Calculated properties

| crystal | case | functional | remark | result |
|---|---|---|---|---|
| densified a-SiO₂ | one H2O molecule, at one cell's lowest site, centred 2.74 Å from the nearest atom of the undisturbed glass, closest contact H to O 2.10 Å | rev-vdW-DF2 on r2SCAN+rVV10 geometries | not checked against measurements; the glass is a bond-switching model | solution energy (from the free gas, negative if bound) -0.51 eV |
| Si:HfO₂, monoclinic P21/c, with Si on 6.25% of cation sites and uncompensated V_O on 3.12% of O sites | stress-free, one quasi-random Hf30Si2O62 cell | DFT-PBEsol | not checked against measurements | shortest edge of the pseudocubic cell 5.093 Å; middle edge of the pseudocubic cell 5.120 Å; longest edge of the pseudocubic cell 5.295 Å |